Computed values

Crystal & Case & Method & Remark & Charge-state transition level (0/2−) under the CBM [eV] & Charge-state transition level (0/2−) referenced to the VBM [eV] \\
\hline
amorphous indium gallium zinc oxide (In:Ga:Zn = 4:2:3 in atomic ratio) with interstitial oxygen & at a site where it rests at charge 0 as a peroxide ion, with O bonded to Zn at 1.91 Å, Zn at 2.05 Å, and O bonded to In at 2.13 Å, In at 2.28 Å, In at 2.52 Å & DD-PBE0 & a learned potential made the glass; not checked against measurements, and a related check on crystals missed; one site in one model & 0.63 & 2.32 \\